Calculated properties

Formula & Symmetry & Method & Result \\
\hline
LiMnRuBr6 & P312 & r2SCAN+U+rVV10 & density 4.73 g/cm³; energy above competing phases 51 meV/atom \\
Mo$_{2}$Cu$_{2}$KCl$_{9}$ & P$\bar{6}$ & r2SCAN meta-GGA & density 3.10 g/cm³; energy above competing phases 23 meV/atom; cohesive energy 3.43 eV/atom \\
Li2CrF6 & P42/mnm & r2SCAN+rVV10 & density 3.32 g/cm³; energy above competing phases -59 meV/atom; cohesive energy 4.39 eV/atom \\
AgBi2O2I3 & P4/nmm & r2SCAN+rVV10 & density 7.64 g/cm³; energy above competing phases 15 meV/atom; cohesive energy 3.17 eV/atom \\